Computed values

DFT-r2SCAN gives a neutral P-site vacancy (V<sub>P</sub>) (site 4 of 4) in monoclinic BGaIn<sub>2</sub>P<sub>4</sub> (Pm) (32-atom supercell, referenced to the pure elements) a formation enthalpy of 1.7 eV. DFT-r2SCAN predicts that a neutral Sb-site vacancy (V<sub>Sb</sub>) in rhombohedral Cs<sub>2</sub>K<sub>2</sub>Sb<sub>2</sub>Zn (R-3m) (28-atom supercell, referenced to the pure elements) has a formation enthalpy of 2.9 eV. DFT (LDA) gives a neutral O-site vacancy (V<sub>O</sub>) (2-fold site) in orthorhombic O<sub>5</sub>PbTi<sub>2</sub> (Pmmn) (32-atom supercell, referenced to the pure elements) (remark: doubtful: it includes the strain energy of another functional's geometry) a formation enthalpy of 5.8 eV. DFT-r2SCAN predicts that a neutral Zn-on-In antisite defect (Zn<sub>In</sub>) (2-fold site) in tetragonal In<sub>5</sub>Rh<sub>2</sub>Zn (P4<sub>2</sub>/m) (32-atom supercell, referenced to the pure elements) has a formation enthalpy of 0.1 eV. PET-OMat-S+D3(BJ) (machine-learned potential) gives a neutral Pt-on-Zr antisite in ZrPtSSe3 (Pm) (24-atom cell, from the pure elements) a formation enthalpy of 3.0 eV. SevenNet-l3i5 (machine-learned potential) gives a neutral Ge-site vacancy (V<sub>Ge</sub>) in hexagonal CaGeZn (P6<sub>3</sub>/mmc) (24-atom supercell, referenced to the pure elements) a formation enthalpy of 1.8 eV. DFT-r2SCAN predicts that a neutral Pd-on-Y antisite defect (Pd<sub>Y</sub>) in rhombohedral Al<sub>3</sub>Pd<sub>4</sub>Y (R-3m) (32-atom supercell, referenced to the pure elements) has a formation enthalpy of 2.4 eV. DFT-HSE06 predicts that a neutral In-on-Zr antisite defect (In<sub>Zr</sub>) in tetragonal Au<sub>3</sub>InZr<sub>4</sub> (P4/mmm) (32-atom supercell, referenced to the pure elements) (remark: doubtful: it includes the strain energy of another functional's geometry) has a formation enthalpy of 0.1 eV.